First-principles data

We ran DFT (PBEsol) on the fcc Al Σ5(210)[001] symmetric tilt grain boundary with substitutional Cd (one Cd atom per 0.18 nm² of boundary, pulled along its normal at 0 K with the lateral lattice held, 32-site bicrystal 4.0 Å across at its narrowest with boundaries 15 Å apart, strain counted from the clean bicrystal's length, tension positive) (remark: not fully relaxed) and found that its normal component of stress at 18.75% extension is 4.9 GPa, its normal component of stress at 19.5% extension is 6.0 GPa and its normal component of stress at 21% extension is 5.6 GPa. When B solute occupying an interstice in the Σ9 (114)/[1-10] symmetric tilt GB of bcc Mo (one B atom per 0.21 nm² of boundary, pulled along its normal at 0 K with the lateral lattice held, 36-site bicrystal 4.5 Å across at its narrowest with boundaries 14 Å apart, strain counted from the clean bicrystal's length, tension positive) is calculated with DFT (PBEsol) (remark: not fully relaxed), the normal component of stress at 25.5% extension is 27.7 GPa and the normal component of stress at 27% extension is 27.8 GPa. When the Σ5 (210)[001] symmetric tilt grain boundary in fcc Ir (pulled along its normal at 0 K with the lateral lattice held, 30-site bicrystal 3.9 Å across at its narrowest with boundaries 13 Å apart, 450 eV cutoff, strain counted from the clean bicrystal's length, tension positive) is calculated with RPBE (remark: a rearranged structure's, as it has already given way in part), the normal component of stress at 7.5% extension is 25.4 GPa and the normal component of stress at 8.25% extension is 27.2 GPa. We ran DFT (PBEsol) on interstitial O at the Σ3 (111)[1-10] symmetric tilt grain boundary in bcc W (one O atom per 0.17 nm² of boundary, pulled along its normal at 0 K with the lateral lattice held, 30-site bicrystal 4.5 Å across at its narrowest with boundaries 14 Å apart, strain counted from the clean bicrystal's length, tension positive) (remark: not fully relaxed) and found that its normal component of stress at 12% extension is 12.7 GPa. When the Σ11 (113)[1-10] symmetric tilt grain boundary in fcc Cu (pulled along its normal at 0 K with the lateral lattice held, 22-site bicrystal 2.5 Å across at its narrowest with boundaries 12 Å apart, 450 eV cutoff, strain counted from the clean bicrystal's length, tension positive) is calculated with RPBE, the normal component of stress at 18% extension is 16.3 GPa, the normal component of stress at 19.5% extension is 16.8 GPa and the normal component of stress at 20.25% extension is 17.0 GPa.